First-principles data

formula; symmetry; system; theory; remark; result
AmCl2; P21/c; -; PBEsol+U+SOC; -; "largest atomic spin magnetic moment 6.822 μ_B; magnitude of the largest atomic orbital magnetic moment 0.156 μ_B"
rhombohedral GdKTe2; No. 166; +0.5% [1-100] uniaxial strain; PBEsol; -; "largest atomic spin magnetic moment 6.954 μ_B; strain energy 0.112 meV per atom; uniaxial stress (tension positive) 0.207 GPa"
triclinic C12H12F4CuN2; No. 2; -; HSE06+D3(BJ); -; largest atomic spin magnetic moment 0.798 μ_B
Zr2FeIn3; P63/mmc; on the lattice of Zr2FeAl3; optB86b-vdW; doubtful; largest atomic spin magnetic moment 0.517 μ_B
rhombohedral Mn3CaSiGe3O12; No. 148; -; r²SCAN; not the ground state; largest atomic spin magnetic moment 4.354 μ_B
monoclinic CdVBr4; No. 12; magnetic ordering: 120° spiral; PBEsol+U; -; "largest atomic spin magnetic moment 2.596 μ_B; energy relative to the ferromagnetically initialized solution 4.247 meV per V atom"
rhombohedral MoRaF6; No. 166; -; LAK; -; largest atomic spin magnetic moment 1.736 μ_B
orthorhombic RhLi2Cs2O4; No. 71; under biaxial strain of +3% in the (001) plane, other dimensions fixed; r²SCAN; -; "largest atomic spin magnetic moment 0.586 μ_B; strain energy 12.16 meV per atom; avg. in-plane stress (+ = tension) 4.094 GPa"
monoclinic C2H8MnN2O4Te2; No. 14; under 8 GPa pressure; HLE16; -; largest atomic spin magnetic moment 4.656 μ_B
orthorhombic BiIn2IrO8; No. 65; -0.8% (001) biaxial strain; HSE06; -; largest atomic spin magnetic moment 1.216 μ_B
orthorhombic copper metasilicate; No. 51; -2.4% (001) biaxial strain; rev-vdW-DF2; not the ground state; "largest atomic spin magnetic moment 0.630 μ_B; strain energy 7.588 meV per atom; avg. in-plane stress (+ = tension) -4.239 GPa"
monoclinic MnBa2P2O8; No. 12; +0.8% (001) biaxial strain; r²SCAN; -; "largest atomic spin magnetic moment 4.307 μ_B; strain energy 0.960 meV per atom; avg. in-plane stress (+ = tension) 1.153 GPa"
InFeB2O6; R-3; spins parallel; PBEsol; -; largest atomic spin magnetic moment 4.049 μ_B
tetragonal NiCa2N2; No. 139; [001], [110] shear strain component = +2.4%; HSEsol; -; largest atomic spin magnetic moment 1.234 μ_B
monoclinic VCsAs2O7; No. 5; +4.5% (010) biaxial strain; r²SCAN; -; "largest atomic spin magnetic moment 1.856 μ_B; strain energy 13.03 meV per atom; avg. in-plane stress (+ = tension) 2.626 GPa"
MnGeF4; C2/c; -; r²SCAN; -; largest atomic spin magnetic moment 4.600 μ_B